Calculated properties

| Formula | Symmetry | Case | Functional | Energy of formation [eV] |
|---|---|---|---|---|
| K$_3$BaTa$_2$W$_2$O$_{12}$ | Pn-3m | neutral oxygen vacancy (V$_\text{O}$), O-rich | DFT (r2SCAN) | 6.76 |
| Bi$_2$SnS$_4$ | R-3m | neutral bismuth vacancy (V$_\text{Bi}$), Bi-rich | DFT (r2SCAN) | 2.05 |
| KBa$_4$Sr$_3$Bi$_3$Te$_3$ | R3 | neutral tellurium vacancy (V$_\text{Te}$), Te-rich | r²SCAN+rVV10 | 4.53 |
| BaIn$_3$Ta$_4$O$_{12}$ | R-3m | neutral oxygen vacancy (V$_\text{O}$), O-rich | DFT (r2SCAN) | 5.84 |
| Th$_3$MnSi$_5$ | P-62m | neutral manganese vacancy (V$_\text{Mn}$), Mn-rich | DFT (r2SCAN) | 0.41 |
| Hf$_4$TaIr$_2$Cu$_3$Al$_2$Sn$_3$ | C2 | neutral copper vacancy (V$_\text{Cu}$), Cu-rich | DFT (r2SCAN) | 1.90 |
| K$_{12}$BaY$_{13}$SbS$_{25}$ | R3 | neutral sulfur vacancy (V$_\text{S}$), S-rich | DFT (r2SCAN) | 5.18 |
| La$_2$CoHfO$_6$ | P2$_1$/c | neutral oxygen vacancy (V$_\text{O}$), O-rich | r²SCAN+U+rVV10 | 6.62 |
| HfTaN$_3$ | Ibca | neutral nitrogen vacancy (V$_\text{N}$), N-rich | DFT (r2SCAN) | 2.78 |
| PaTaC$_2$ | Pnma | neutral carbon vacancy (V$_\text{C}$), C-rich | DFT (r2SCAN) | 1.76 |
| perovskite-type YRh$_3$B | Pm-3m | neutral yttrium vacancy (V$_\text{Y}$), Y-rich | DFT (r2SCAN) | 6.45 |
| Y$_2$MgPdO$_6$ | P2$_1$/c | neutral oxygen vacancy (V$_\text{O}$), O-rich | DFT (r2SCAN) | 3.09 |
| Zr$_3$TeO$_8$ | P-1 | neutral oxygen vacancy (V$_\text{O}$), O-rich | DFT (r2SCAN) | 3.76 |
| Magnéli phase V$_8$O$_{15}$ | - | neutral oxygen vacancy (Vac$_\text{O}$), O-rich | DFT (r2SCAN) | 3.29 |
| NiPd$_2$AlSi$_2$ | Pnma | neutral nickel vacancy (V$_\text{Ni}$), Ni-rich | DFT (r2SCAN) | 2.10 |
| Ba$_2$FeS$_4$ | P2$_1$/m | neutral sulfur vacancy (V$_\text{S}$), S-rich | r²SCAN+rVV10 | 0.82 |